Calculated properties

Crystal  Symmetry  Method  Remark  E_f [eV/atom]
PdRuSi  P-62m  vdW-DF-C09  doubtful: it includes the strain energy of another functional's geometry  -0.4